At the PBE0@PBE level, Mg₃S₂Se (R3, No. 146) shows a computed band gap of 4.79 eV.
According to PBE, LiMg (P-6m2) (3 + 3 superlattice) has a computed band gap of 0.00 eV.
According to MS2, ordered Mg₀.₅Zn₀.₅Te (P3m1, No. 156) has a computed band gap of 1.66 eV.
According to PBE, In6P5As (Cm) has a computed band gap of 0.50 eV.
According to HSE06@PBE, ordered In₀.₅Ga₀.₅Se (Pmn2₁, No. 31) has a computed band gap of 1.24 eV.
According to r²SCAN, LaSiGe (I4̄m2, No. 119) (1:1 superlattice) has a computed band gap of 0.00 eV.
According to RPBE, ScTaO₄ (scandium orthotantalate) (Cmmm, No. 65) has a computed band gap of 2.62 eV.
According to revPBE, LaYO₃ (lanthanum yttriate) (P3̄m1, No. 164) (2:2 superlattice) has a computed band gap of 3.75 eV.